Calculated properties

When BaPbTeSe (space group R3m, no. 160) (+1% uniaxial strain along [0001]) is calculated with DFT (PBE), the average volume per atom is 36.7 Å³ per atom.

We ran DFT (PBE) on CrMn$_2$As$_3$ (space group Pm, no. 6) and found that its net spin moment is 0.92 μB/atom.